Calculated properties

- 2H-AlN, complex of a substitutional scandium impurity at the aluminum site and a nitrogen interstitial, charge 0, spin 1/2, about Cs symmetry, nucleus: Al with 4 N at 1.87 to 1.90 Å, 4.57 Å from the atom with the most spin, mean of 2 alike: HSE06 ²⁷Al C_Q -2.23 MHz, asymmetry parameter η 0.81, atomic spin population (Voronoi partitioning) 0.002 electrons, local p-channel spin population (PAW-sphere projection) 0.001 electrons
- alpha-Al2O3 (R-3c, no. 167), complex of a substitutional lanthanum impurity at the aluminum site and a substitutional zirconium impurity at the aluminum site, charge -1, spin 1, about C1 symmetry, nucleus: Al with 6 O at 1.73 to 2.03 Å, 3.32 Å from the atom with the most spin: PBEsol on HSE06 geometries ²⁷Al C_Q -10.8 MHz, atomic spin population (Voronoi partitioning) 0.006 electrons